When Eu₃CaMg₂ (#123) is calculated with r²SCAN, the density of electronic states g(E) within roughly 0.4 eV on either side of the Fermi level is 2.381 states/eV per atom, the spin polarisation near the Fermi level is 63.46 % and the largest on-site spin moment is 7.136 Bohr magnetons.